Simulation summary

We ran MACE-MPA-0 (machine-learned potential) on the point defect Cd_{Mg} (4-fold site) in Mg2SiO4 (space group Cmc2_1) (1 in every 20 substituted) and found that its substitution energy is 3.9 eV.
We ran HSE06 on the point defect Sn_{P} (site 2 of 6) in GaB2P3 (space group Cm) (1 in every 12 substituted) (remark: doubtful: it includes the strain energy of another functional's geometry) and found that its substitution energy is 2.7 eV.
When the point defect Cd_{Al} in Zr6AlC4 (space group P2_1/m) (1 in every 4 substituted) is calculated with PET-OMat-S (machine-learned potential), the substitution energy is 0.9 eV.
We ran rVV10 on the point defect Cl_{Se} in a sheet of Pd2Te2SeS (1 in every 4 substituted) and found that its substitution energy is -0.5 eV.
When the point defect Mo_{Nb} (next to 2 As and 4 P) in TaNbAsP (space group P1) (1 in every 12 substituted) is calculated with HSE06 (remark: doubtful: it includes the strain energy of another functional's geometry), the substitution energy is 1.1 eV.
We ran MACE-MPA-0 (machine-learned potential) on the point defect As_{Se} in ordered SnSe0.25Te0.75 (space group P2/c) (1 in every 4 substituted) and found that its substitution energy is 0.8 eV.
We ran HSE06 on the point defect O_{N} in Ti2N (space group P-3m1) (1 in every 9 substituted) and found that its substitution energy is -1.6 eV.
When the point defect Sn_{Sb} in Ca2BiSbO6 (space group R-3) (1 in every 4 substituted) is calculated with r2SCAN (remark: doubtful), the substitution energy is 0.9 eV.
When Ge substituting for Au in Au3Cu (space group Pm-3m) (1 in 24) is calculated with HSE06 (remark: doubtful: it includes the strain energy of another functional's geometry), the substitution energy is 0.5 eV.
We ran optPBE-vdW on the point defect Si_{Ge} in Cu2GeS3 (space group Imm2) (1 in every 5 substituted) (remark: doubtful: it includes the strain energy of another functional's geometry) and found that its substitution energy is -0.7 eV.
When the point defect Cl_{S} (site 2 of 2) in TiSn4S2Se8 (space group P3m1) (1 in every 6 substituted) is calculated with r2SCAN+D3(BJ) (remark: doubtful), the substitution energy is -0.2 eV.
We ran PBEsol on Ni substituting for Pt (11-fold site) in Pt7ZnSi2 (space group I4/mmm) (1 in 21) (remark: doubtful: it relaxed to a cell whose proportions differ from the given one's by over 8%) and found that its substitution energy is 0.3 eV.
When the point defect Pb_{Na} in CsRbNa2Se2 (space group P4mm) (1 in every 8 substituted) is calculated with HSE06 (remark: doubtful: it includes the strain energy of another functional's geometry), the substitution energy is 2.6 eV.
We ran r2SCAN on the point defect Cl_{S} in K2Cd2STe2 (space group C2/m) (1 in every 4 substituted) and found that its substitution energy is 0.2 eV.
When the point defect Ti_{Pd} in TaPd (space group P4/nmm) (1 in every 16 substituted) is calculated with SG4, the substitution energy is 1.3 eV.
We ran PBEsol on the point defect Lu_{Sn} in chalcopyrite ZnSnP2 (1 in every 10 substituted) and found that its substitution energy is -0.6 eV.